Simulation summary

compound  case  theory  remark  result
a-Ga-Zn-O (cation ratio Ga:Zn = 1:1)  Zn atom (bonded to 4 O; 2.61 Å from the defect) at an O vacancy holding two H (charge +2; as one H on metal and a hydroxyl; the missing O was bonded to 2 Ga and 1 Zn; nearest metals Ga at 1.8 Å, Zn at 2.2 Å, Ga at 2.9 Å, Zn at 3.1 Å and Ga at 3.2 Å)  LAK on r2SCAN geometries  such values missed their lab check; a learned potential made the glass  quadrupole coupling C_Q of ⁶⁷Zn 28.4 MHz
a-In-Zn-O (cation ratio In:Zn = 1:1)  Zn atom (bonded to 3 O; 3.58 Å from the defect) at an O vacancy holding one H (charge +1; as H on metal; the missing O was bonded to 1 In and 2 Zn; nearest metals Zn at 1.8 Å, In at 2.1 Å, Zn at 2.4 Å, Zn at 3.4 Å and Zn at 3.5 Å)  r2SCAN meta-GGA  such values missed their lab check; a learned potential made the glass; the structure isn't a minimum in HSE06  quadrupole coupling C_Q of ⁶⁷Zn 50.6 MHz; field-gradient asymmetry η 0.19
amorphous In-Zn oxide (In:Zn = 5:1)  Zn atom (bonded to 4 O; 3.72 Å from the defect) at interstitial H (charge -1; as H on metal; nearest metals In at 1.8 Å, In at 2.3 Å, In at 2.5 Å, In at 3.1 Å and In at 3.1 Å)  r2SCAN meta-GGA  such values missed their lab check; a learned potential made the glass; usually not the lowest form at this charge; includes a lasting rearrangement of the glass  quadrupole coupling C_Q of ⁶⁷Zn 18.2 MHz; field-gradient asymmetry η 0.88
non-crystalline In–Ga–Zn oxide with [In]:[Ga]:[Zn] = 5:1:6  Zn atom (bonded to 4 O at 1.90 to 2.12 Å), sample 6, generated by quenching, no defect introduced  LAK on r2SCAN geometries  such values missed their lab check; a learned potential made the glass  quadrupole coupling C_Q of ⁶⁷Zn 28.7 MHz
non-crystalline In–Ga–Zn oxide with [In]:[Ga]:[Zn] = 1:3:6  Zn atom (bonded to 4 O; 2.74 Å from the defect) at interstitial H (charge -1; as H on metal; nearest metals Zn at 1.6 Å, Zn at 1.9 Å, Zn at 2.7 Å, Ga at 2.9 Å and Zn at 3.3 Å)  r2SCAN meta-GGA  such values missed their lab check; a learned potential made the glass; usually not the lowest form at this charge; includes a lasting rearrangement of the glass  quadrupole coupling C_Q of ⁶⁷Zn 18.8 MHz; field-gradient asymmetry η 0.65
a-In-Zn-O (cation ratio In:Zn = 1:2)  Zn atom (bonded to 4 O; 3.85 Å from the defect) at an O vacancy holding two H (charge 0; as two H on metals; the missing O was bonded to 2 In and 2 Zn; nearest metals Zn at 1.9 Å, In at 2.4 Å, Zn at 2.6 Å, In at 2.8 Å and Zn at 3.0 Å)  HSE06 on r2SCAN geometries  such values missed their lab check; a learned potential made the glass  quadrupole coupling C_Q of ⁶⁷Zn 28.1 MHz
non-crystalline In–Ga–Zn oxide with [In]:[Ga]:[Zn] = 1:3:2  Zn atom (bonded to 5 O; 2.17 Å from the defect) at an O vacancy (charge +2; the missing O was bonded to 2 Ga and 1 Zn; nearest metals Ga at 2.0 Å, Zn at 2.2 Å, Ga at 2.2 Å, Ga at 2.9 Å and Ga at 2.9 Å)  r2SCAN meta-GGA  such values missed their lab check; a learned potential made the glass  quadrupole coupling C_Q of ⁶⁷Zn -18.7 MHz; field-gradient asymmetry η 0.75
amorphous In-Ga-Zn oxide (In:Ga:Zn = 2:1:2)  Zn atom (bonded to 4 O; 2.88 Å from the defect) at interstitial H (charge +1; as a hydroxyl; nearest metals Zn at 2.5 Å, In at 2.6 Å, In at 2.7 Å, Zn at 2.9 Å and In at 3.1 Å)  r2SCAN meta-GGA  such values missed their lab check; a learned potential made the glass; the sign means little, as η is near 1  quadrupole coupling C_Q of ⁶⁷Zn 15.3 MHz; field-gradient asymmetry η 0.94
a-Ga-Zn-O (cation ratio Ga:Zn = 1:2)  Zn atom (bonded to 4 O; 3.96 Å from the defect) at an O vacancy (charge 0; the missing O was bonded to 1 Ga and 3 Zn; nearest metals Zn at 1.4 Å, Ga at 1.7 Å, Zn at 2.5 Å, Zn at 2.7 Å and Zn at 2.8 Å)  LAK on r2SCAN geometries  such values missed their lab check; a learned potential made the glass  quadrupole coupling C_Q of ⁶⁷Zn 21.9 MHz
a-In-Zn-O (cation ratio In:Zn = 1:5)  Zn atom (bonded to 5 O at 1.98 to 2.23 Å), sample 5, generated by quenching, no defect introduced  LAK on r2SCAN geometries  such values missed their lab check; a learned potential made the glass  quadrupole coupling C_Q of ⁶⁷Zn 13.9 MHz
a-Ga-Zn-O (cation ratio Ga:Zn = 2:1)  Zn atom (bonded to 4 O; to 5 O without the defect; 2.83 Å from the defect) at an O vacancy holding two H (charge +2; as one H on metal and a hydroxyl; the missing O was bonded to 2 Ga and 1 Zn; nearest metals Ga at 1.7 Å, Zn at 2.0 Å, Ga at 2.5 Å, Zn at 2.9 Å and Ga at 3.1 Å)  r2SCAN meta-GGA  such values missed their lab check; a learned potential made the glass; includes a lasting rearrangement of the glass  quadrupole coupling C_Q of ⁶⁷Zn 24.4 MHz; field-gradient asymmetry η 0.32
non-crystalline In–Ga–Zn oxide with [In]:[Ga]:[Zn] = 5:1:3  Zn atom (bonded to 4 O; 3.33 Å from the defect) at interstitial H (charge -1; as a hydroxyl; nearest metals Zn at 2.4 Å, Zn at 2.5 Å, In at 2.7 Å, In at 3.0 Å and Zn at 3.1 Å)  r2SCAN meta-GGA  such values missed their lab check; a learned potential made the glass; it may ionize in a larger cell; metals trap two of the electrons, and in HSE06 such forms are almost never as stable as charge +1; the sign means little, as η is near 1  quadrupole coupling C_Q of ⁶⁷Zn -22.0 MHz; field-gradient asymmetry η 0.93
non-crystalline In–Ga–Zn oxide with [In]:[Ga]:[Zn] = 2:1:3  Zn atom (bonded to 4 O; to 5 O without the defect; 2.34 Å from the defect) at an O vacancy holding one H (charge +1; as H on metal; the missing O was bonded to 1 Ga and 3 Zn; nearest metals Zn at 1.8 Å, Zn at 2.0 Å, Zn at 2.3 Å, Ga at 2.9 Å and Zn at 3.4 Å)  r2SCAN meta-GGA  such values missed their lab check; a learned potential made the glass  quadrupole coupling C_Q of ⁶⁷Zn -10.7 MHz; field-gradient asymmetry η 0.47
a-Ga-Zn-O (cation ratio Ga:Zn = 1:5)  Zn atom (bonded to 4 O; 2.43 Å from the defect) at an O vacancy with one H 2.6 Å away (charge -1; as H on metal; the missing O was bonded to 1 Ga and 2 Zn; the metals nearest to the vacant site are Zn at 1.4 Å, Zn at 1.5 Å, Zn at 1.8 Å, Ga at 2.5 Å and Zn at 2.9 Å)  r2SCAN meta-GGA  such values missed their lab check; a learned potential made the glass; it may ionize in a larger cell; metals trap two of the electrons, and in HSE06 such forms are almost never as stable as charge +1; the sign means little, as η is near 1  quadrupole coupling C_Q of ⁶⁷Zn -17.5 MHz; field-gradient asymmetry η 0.93
a-Ga-Zn-O (cation ratio Ga:Zn = 5:1)  Zn atom (bonded to 4 O; 3.74 Å from the defect) at an O vacancy holding one H (charge -1; as H on metal; the missing O was bonded to 3 Ga; nearest metals Ga at 1.6 Å, Ga at 1.7 Å, Ga at 2.1 Å, Ga at 3.2 Å and Ga at 3.6 Å)  LAK on r2SCAN geometries  such values missed their lab check; a learned potential made the glass; metals trap two of the electrons; the sign means little, as η is near 1  quadrupole coupling C_Q of ⁶⁷Zn 18.0 MHz
non-crystalline In–Ga–Zn oxide with [In]:[Ga]:[Zn] = 1:4:1  Zn atom (bonded to 5 O at 1.89 to 2.22 Å), sample 5, generated by quenching, no defect introduced  LAK on r2SCAN geometries  such values missed their lab check; a learned potential made the glass  quadrupole coupling C_Q of ⁶⁷Zn -21.9 MHz